First-principles data

A Cl atom (bonded to 3 Ta of the surface; one of 2 alike) of reacted SiH2Cl2 (split into SiH (on Ta), H (on Ta) and 2 × Cl (on Ta)) on bare Ta(110) surface (coverage 0.81 per nm²) was studied in PBEsol ΔSCF on r2SCAN+rVV10 geometries (remark: its lab check passed, but had no case like this; other products may be lower), where its Cl 2p3/2 binding energy (referenced to the Fermi level, calibrated to one measured line) equals 199.55 eV.